- Rh-Al-In compound Rh₂AlIn [R-3m, rhombohedral], 4 + 4 superlattice: r2SCAN energy of formation -0.79 eV/atom
- Ti-Al-Pt compound Ti₂Al₃Pt₃ [R-3m, rhombohedral], 2 + 2 superlattice: r2SCAN+SOC energy of formation -0.75 eV/atom